Computed values

At the r²SCAN level, Ca3AgAu2P3 [P63/mmc] shows a net moment of 0.0 μB/atom.

According to r²SCAN, UOsAl [Cmcm] has a largest atomic moment of 1.45 μB, a magnetisation of 0.00 T, a size of the spin polarisation at Fermi level of 0.0 % and a lead of parallel spins over the best other order of -11 meV per magnetic atom.

According to r2SCAN+rVV10, BiIrSe2S [Pnma] has a volume of 22 Å³/atom.

At the optB86b-vdW level, Na2HoScO4 [R-3m] (remark: 4f moments left out) shows a net moment of 0.0 μB/atom.

According to r2SCAN+rVV10, HgSi2O4 [P6/mmm] has a density of 4.98 g/cm³, an energy above competing phases of 115 meV/atom and a cohesive energy of 5.61 eV/atom.

At the r2SCAN+rVV10 level, TlIO3 [Pnma] shows a net moment of 0.0 μB/atom.

According to r²SCAN, Ba3Rh5In [R-3m] has a volume of 21 Å³/atom.

According to r2SCAN+D4, Zr2Te3I4 [Cm] has a density of 5.22 g/cm³ and an energy above competing phases of 40 meV/atom.

At the LAK level, Rb2LiP [Cmcm] shows a net moment of 0.0 μB/atom.

Experimentally, RbSb (P212121) has a density of 4.08 g/cm³ (X-ray). At the r2SCAN+rVV10 level, RbSb [P212121] shows a density of 4.11 g/cm³, an energy above competing phases of -41 meV/atom and a cohesive energy of 2.38 eV/atom.

According to r²SCAN, LuTh2SbO4 [P4/mmm] has a volume of 18 Å³/atom.

At the r2SCAN+rVV10 level, Th2NiC2 [I4/mmm] shows a net moment of 0.0 μB/atom.